Simulation summary

Q: What does DFT (r2SCAN) give for AgGa2Pd2Y in P-3m1?
A: The CIELAB lightness L* is 88, the a* value is -6, the CIELAB b* is 33 and the C*_ab is 33.

Q: What does DFT (r2SCAN) give for CuFeNi4 in Pmmm?
A: The ε″ (interband, 0.5 eV) is 53, the ε″ (interband, 0.75 eV) is 34, the ε″ (interband, 1 eV) is 31, the ε″ (interband, 1.25 eV) is 32, the ε″ (interband, 1.5 eV) is 30 and the ε″ (interband, 2 eV) is 24.

Task: estimate the DFT (r2SCAN) result for Ca2Ga4IrPt3 in P-4m2.
Answer: volume 18.5 Å³ per atom

Q: What does r²SCAN+U give for SrLa2Mn3O9 in P-3c1?
A: The volume is 11.7 Å³ per atom.